Computed values

According to r2SCAN+rVV10, LiSi5BO12 in P21 has a formation energy of -2.90 eV atom⁻¹.